Calculated properties

gaseous [InCl2(OMe)]2 | PBE0-D3(BJ) | d_In-Cl (central atom-ligand bond) 2.307 Å | d_In-O (central atom-ligand bond) 2.115 Å | q_IAO of the central In 1.12 e | QTAIM charge on the central In 1.77 e | interatomic distance between the two central atoms 3.269 Å
gaseous InCl2(OSiH3) | PBE0-D3(BJ) | d_In-Cl (central atom-ligand bond) 2.289 Å | d_In-O (central atom-ligand bond) 1.952 Å | q_IAO of the central In 1.17 e | QTAIM charge on the central In 1.73 e
activated complex in the gas-phase abstraction reaction of InCl3 with atomic hydrogen that yields InCl2 and HCl, doublet PES | ωB97X-D3(BJ) | r_In–Cl (breaking bond) 2.60 Å | Mayer bond order of the breaking In–Cl bond 0.53 | forming H–Cl bond length 1.67 Å | forming-bond H-Cl Mayer BO 0.43
initial complex of InCl3 with AlH(CH3)2 on the gas-phase ligand-exchange pathway to InHCl2 + Al(CH3)2Cl, spin multiplicity 1 | ωB97X-D3(BJ) | In–Cl distance (bond broken in the reaction) 2.49 Å | Mayer bond order of the reaction's scissile In–Cl bond 0.47 | Al–H distance (bond broken in the reaction) 1.58 Å | Mayer bond order of the reaction's scissile Al–H bond 0.97 | d(In–H) for the bond formed by the reaction 3.69 Å | Mayer bond order for the indium–hydrogen bond established in the course of the reaction 0.00
gaseous InCl2(dmp)⁺, doublet, cation of: dichloro(3-dimethylaminopropyl)indium | ωB97X-D3(BJ) | distance between the central In atom and a coordinating Cl atom 2.270 Å | distance between the central In atom and a coordinating C atom 2.474 Å | In–N distance 2.214 Å | min ∠C-In-Cl 103 ° | widest angle at indium between In–C and In–Cl bonds 104 ° | C–In–N valence angle 82 °
gaseous InCl2(OtBu)⁻, doublet, anion of: (tert-butoxo)dichloroindium | ωB97X-D3(BJ) | distance between the central In atom and a coordinating Cl atom 2.446 Å | In–O distance 2.048 Å | ∠Cl–In–Cl 106 ° | min ∠Cl-In-O 107 ° | widest angle at indium between In–Cl and In–O bonds 110 °
gaseous InCl(NH2)⁻, singlet, anion of: amidochloroindium | ωB97X-D3(BJ) | In–Cl distance 2.573 Å | In–N distance 2.124 Å | Cl–In–N valence angle 91 °
gaseous InCl(OH)⁻, singlet, anion of: chloro(hydroxo)indium | ωB97X-D3(BJ) | In–Cl distance 2.592 Å | In–O distance 2.088 Å | Cl–In–O valence angle 91 °
vapor-phase ligand metathesis of InCl3 with SiH2Cl2 giving InHCl2 and SiHCl3 | ωB97X-D3(BJ) | distance between the In and Cl atoms of the reacting bond in the first reactant 2.28 Å | MBO of the reacting In–Cl bond in reactant 1 1.06 | Hirshfeld stockholder charge of the first reactant's indium atom 0.67 e | R_Si–H (reacting bond in reactant 2) 1.47 Å | MBO(Si–H) for the reacting bond in the second reactant 0.94 | Hirshfeld charge on Si in the second reactant 0.35 e
gaseous InClBr⁺, singlet, cation of: bromochloroindium | ωB97X-D3(BJ) | In–Cl distance 2.199 Å | In–Br distance 2.323 Å | Br–In–Cl valence angle 180 °
gaseous InCl(NH2), name: amidochloroindium | ωB97X-D3(BJ) | In–Cl distance 2.353 Å | In–N distance 2.048 Å | Cl–In–N valence angle 113 °
gaseous InCl2(OH)⁺, doublet, cation of: dichloro(hydroxo)indium | ωB97X-D3(BJ) | distance between the central In atom and a coordinating Cl atom 2.216 Å | In–O distance 2.327 Å | ∠Cl–In–Cl 164 ° | Cl–In–O valence angle 98 °